DFT results

Ba2Sr4N3H3 (space group C2/m), +0.5% isotropic strain within the (010) plane; r²SCAN (remark: doubtful); hole mass (harmonic mean over directions): 1.975 m_e
hafnium titanium nickel antimonide HfTi2Ni4Sb4 (space group Ama2); r²SCAN (remark: doubtful); hole mass (harmonic mean over directions): 0.633 m_e
C6Cl2N4S2 (space group P21/c), at a pressure of 6 GPa; rVV10; hole mass (harmonic mean over directions): 2.391 m_e
C18H10Cl2O2S2 (space group P21/c); r2SCAN+D3(BJ)-ATM; hole mass (harmonic mean over directions): 2.885 m_e